We ran HSE06 (our DFT code, on a learned potential's structure, coarse mesh) on a Σ9(114) grain boundary in Cu with substitutional S at the loose site and found that its E_seg per defect is 0.11 eV and its boundary energy γ is 0.67 J/m².
When a 2-fold supercell of the Mo Σ13(134) CSL boundary with a compressed-site monovacancy is calculated with PET-MAD (a learned potential, grain ang: 15, relaxed ang: 10), the E_seg per defect is 0.00417 eV, the boundary energy γ is 2.56 J/m² and the grain boundary expansion is 0.328 angstrom.
We ran r2SCAN (VASP, on a learned potential's structure, cutoff ev: 450, mesh ang: 32, semicore: True) on a Σ13(510) molybdenum grain boundary with sulfur replacing the host atom at the large-volume site and found that its E_seg per defect is -0.92 eV.
When the second form of the Σ = 27 (552) CSL boundary in W with F occupying the spacious W site and H the compact W site is calculated with r2SCAN (our DFT code, on a learned potential's structure, grain ang: 14, mesh ang: 32, relaxed ang: 10), the E_seg per defect is -0.7 eV.
We ran HSE06 (our DFT code, on a learned potential's structure, mesh ang: 24) on Ru (10-12) GB with C_i (site 3) + S_Ru (tight site) and found that its E_seg per defect is -1.00 eV.
We ran r2SCAN (VASP, on a learned potential's structure, cutoff ev: 450, mesh ang: 32, semicore: True) on a (11-22) grain boundary in Ru with O in hole 1 and its roomy atom taken out and its tight atom taken out and found that its E_seg per defect is -1.28 eV.
We ran r2SCAN (VASP, on a learned potential's structure, cutoff ev: 450, mesh ang: 32, semicore: True) on a Σ = 3 (112) boundary in tungsten with Si_W at the site of large free volume and found that its E_seg per defect is -0.2 eV.
When a Σ9(114) grain boundary in W, second form, with Cl in hole 2 and Cl for its roomy atom is calculated with HSE06 (our DFT code, on a learned potential's structure, mesh ang: 24), the E_seg per defect is -3.14 eV.